DFT results

Task: estimate the HSE result for a thin film exposing the (100) face of Au6AgIn2 (approx. thickness 9 Å, Cd instead of the outermost In).
Answer: calculated VBM–CBM gap 0.00 eV

Q: What does HSE give for Sc5SiSe4 (I4/m)?
A: The mean atomic volume is 20.3 Å³ per atom.

Task: estimate the r²SCAN result for a Bi_Cu center in Ba2CuO3 (Immm) (dopant: Bi, 20%) (remark: doubtful: the cells may differ in a second way, such as a distortion that only some of them made, so their differences needn't come from the stated change).
Answer: average nearest-neighbor distance at the 4-coordinate dopant site 2.320 Å and relative variation of the volume per atom 3.370 %

Q: What does GGA-PBEsol give for Ag3CuAl2 (P4mm)?
A: The compression modulus is 113 GPa.

Q: What does DFT-LDA give for the (001) surface of Y2Ta2C3 (C2/m) (5.4 Å film)?
A: The work function Φ is 4.10 eV.

Task: estimate the OFR2 result for Ta24MoW11 (Cm).
Answer: DOS near E_F (about ±0.4 eV) 0.959 states/eV per atom

Q: What does HSE give for the (100) surface plane of Rh4NiZn (C2/m) (13.0 Å thick film) (remark: doubtful: it includes the strain energy of another functional's geometry)?
A: The surface energy per unit area is 1.80 J/m2.

Task: estimate the optB88-vdW result for an In_Hf center (13-fold site) in Hf5Te4 (I4/m) (substituted fraction x = 1/15).
Answer: DOS near E_F (about ±0.4 eV) 0.572 states/eV per atom

Q: What does r²SCAN give for the (11-20) surface plane of BaCaPt2Ga2 (P-3m1) (6.6 Å thick film)?
A: The work function Φ is 3.04 eV.

Task: estimate the MS1 result for Zn2Hg3SeTe4 (C2) (remark: doubtful: it includes the strain energy of another functional's geometry).
Answer: E_f -0.33 eV atom⁻¹

Q: What does r²SCAN0 give for yttrium fluoroselenide (YSeF) (P-6m2)?
A: The calculated maximum bandgap in the neighbourhood of the Fermi energy is 3.329 eV and the calculated gap between the highest occupied and lowest unoccupied levels is 3.329 eV.

Task: estimate the r²SCAN result for the (10-10) surface plane of 4H-silicon carbide (P6_3mc) (hydrogen-terminated film, 5.3 Å thick).
Answer: electron affinity χ 1.71 eV

Q: What does OFR2 give for Fe5Co (P-3m1) (remark: doubtful: the cells may be in different spin or electronic states, so their differences needn't come from the stated change)?
A: The DOS near E_F (about ±0.4 eV) is 1.442 states/eV per atom.

Task: estimate the PET-OMAD-S (machine-learned potential) result for an Al_Pb center (next to 5 S and 1 Se) in Pb3S2Se (P4/mmm) (substituted fraction x = 1/12).
Answer: ΔE_sub -0.55 eV

Task: estimate the GGA-PBEsol result for the (001) surface plane of Ba2MgO3 (C2/c) (12.5 Å thick film).
Answer: valence band maximum below the vacuum level 4.27 eV

Q: What does r²SCAN+SOC give for BaCaMgAu2 (I-4m2)?
A: The DOS near E_F (about ±0.4 eV) is 0.577 states/eV per atom.